First-principles data

compound	symmetry	functional	result
tetragonal calcium tungstate	-	r²SCAN	energy above competing phases -135 meV/atom
Sr2Rh2Ir3B4	F222	r²SCAN	energy above competing phases 28 meV/atom; states at Fermi level 0.42 per eV per atom
RbHgScTe3	Cmcm	r²SCAN	energy above competing phases 19 meV/atom
Ga2Al4O9	C2/c	r²SCAN	energy above competing phases 16 meV/atom
BaMgNi4P4	P4/mmm	r²SCAN	energy above competing phases 65 meV/atom; states at Fermi level 0.57 per eV per atom
Sc2RuPd	Fm-3m	r²SCAN	energy above competing phases 44 meV/atom; states at Fermi level 0.32 per eV per atom
lead magnesium niobate	C2/m	r²SCAN	energy above competing phases 39 meV/atom
CsTa(BO3)2	R3m	r²SCAN	energy above competing phases 49 meV/atom
Ti2Mo3Si3	P1	r2SCAN+rVV10	energy above competing phases -20 meV/atom; states at Fermi level 0.59 per eV per atom
BeThO3	P21	r2SCAN+rVV10	energy above competing phases 234 meV/atom
LiMoO3	Imm2	r²SCAN	energy above competing phases 77 meV/atom; states at Fermi level 0.25 per eV per atom
CaAg5P	P4/nmm	r²SCAN	energy above competing phases 50 meV/atom; states at Fermi level 0.17 per eV per atom
lithium barium fluoride	Pm-3m	r2SCAN+rVV10	energy above competing phases -38 meV/atom
manganese tribromide	R3	r2SCAN+rVV10	energy above competing phases 21 meV/atom
GeSb3Te5I	R3m	r2SCAN+D4	energy above competing phases 7 meV/atom
BaCd2As2	P63/mmc	r2SCAN+rVV10	energy above competing phases 20 meV/atom
Sc2InC	R-3m	r²SCAN	energy above competing phases 6 meV/atom; states at Fermi level 0.27 per eV per atom
CsClF2	R-3m	HSE	energy above competing phases 10 meV/atom
Ga6S7	P3m1	r²SCAN	energy above competing phases 29 meV/atom
InGaS2	P-1	r2SCAN+rVV10	energy above competing phases 44 meV/atom
ZrOSe	Pnma	r2SCAN+rVV10	energy above competing phases 37 meV/atom
sodium metavanadate	R-3	r²SCAN	energy above competing phases 48 meV/atom
LiTlSb2	P4/mmm	r2SCAN+rVV10	energy above competing phases 62 meV/atom; states at Fermi level 0.30 per eV per atom
Pd4H3	R-3m	r²SCAN	energy above competing phases 28 meV/atom; states at Fermi level 0.24 per eV per atom